* TaZrN2 [P-6]: PBEsol crystallographic density Dx 10.46 g/cc, mean nearest-neighbor separation 2.155 angstrom, a-axis lattice constant 5.281 angstrom, unit-cell parameter c 5.921 angstrom, mean first-shell distance at the Zr site 2.185 angstrom
* NbSiCSn [P3m1]: rVV10 crystallographic density Dx 6.059 g/cc, mean nearest-neighbor separation 2.249 angstrom, a-axis lattice constant 3.188 angstrom, unit-cell parameter c 23.52 angstrom, mean first-shell distance at the Nb site 2.959 angstrom
* FeSb [P63/mmc]: PBEsol (remark: doubtful) crystallographic density Dx 8.973 g/cc, mean nearest-neighbor separation 2.527 angstrom, a-axis lattice constant 3.915 angstrom, unit-cell parameter c 4.953 angstrom, average distance from the Sb site to its 6 nearest neighbors 2.577 angstrom; vs measured: density = 8.05 g/cm³ (hexagonal, X-ray diffraction), a = 4.06, c = 5.13 Å (NiAs type)
* BiSi3 [Im-3m], +1% biaxial strain in the (001) plane: r²SCAN crystallographic density Dx 5.736 g/cc, mean nearest-neighbor separation 2.746 angstrom, shortest Bi–neighbor distance in the first coordination shell 2.746 angstrom, maximum first-shell Bi–neighbour separation r_max 2.780 angstrom, ε⊥ (normal to the (001) plane) -0.223 %
* HfSiC2 [P3m1]: PBE crystallographic density Dx 7.216 g/cc, mean nearest-neighbor separation 1.992 angstrom, a-axis lattice constant 3.318 angstrom, unit-cell parameter c 11.13 angstrom, average distance from the Hf site to its 4 nearest neighbors 2.130 angstrom
* Sn7Si [P-43m]: PBEsol crystallographic density Dx 5.476 g/cc, mean nearest-neighbor separation 2.706 angstrom, a-axis lattice constant 6.387 angstrom, average distance from the Sn site to its 4 nearest neighbors 2.785 angstrom
* LaAlO3 [I4/mcm]: PBE crystallographic density Dx 6.381 g/cc, mean nearest-neighbor separation 2.042 angstrom, a-axis lattice constant 5.387 angstrom, unit-cell parameter c 7.672 angstrom, average distance from the La site to its 4 nearest neighbors 2.533 angstrom; vs measured: LaAlO3 (perovskite, R-3c): density = 6.532 g/cm³ (from unit-cell volume)
* SnSi3Ge4 [P-43m], +2% biaxial strain in the (001) plane: PBEsol crystallographic density Dx 4.383 g/cc, mean nearest-neighbor separation 2.459 angstrom, shortest Ge–neighbor distance in the first coordination shell 2.439 angstrom, maximum first-shell Ge–neighbour separation r_max 2.590 angstrom, ε⊥ (normal to the (001) plane) -1.679 %
* Co3O4 [Fd-3m]: PBE (remark: not the ground state) crystallographic density Dx 6.019 g/cc, mean nearest-neighbor separation 1.928 angstrom, a-axis lattice constant 8.100 angstrom, mean first-shell distance at the Co site 1.929 angstrom; vs measured: density = 6.07 g/cm³ (288 to 298 K), a = 8.11 Å (spinel)
* rock salt VN: PBEsol crystallographic density Dx 6.371 g/cc, mean nearest-neighbor separation 2.038 angstrom, a-axis lattice constant 4.076 angstrom, average distance from the N site to its 6 nearest neighbors 2.038 angstrom; vs measured: density = 6.04 g/cm³ (cubic), a = 4.14 Å (cF8)
* TaRhRu2 [P4/mmm]: PBEsol crystallographic density Dx 14.13 g/cc, mean nearest-neighbor separation 2.714 angstrom, a-axis lattice constant 3.839 angstrom, unit-cell parameter c 3.877 angstrom, average distance from the Ru site to its 12 nearest neighbors 2.723 angstrom
* IrTe2 [Pnnm]: PBEsol crystallographic density Dx 10.38 g/cc, mean nearest-neighbor separation 2.659 angstrom, a-axis lattice constant 5.457 angstrom, b 6.403 angstrom, unit-cell parameter c 4.095 angstrom, average distance from the Ir site to its 6 nearest neighbors 2.663 angstrom; vs measured: IrTe2 (P-3m1): density = 10.3 g/cm³ (X-ray density)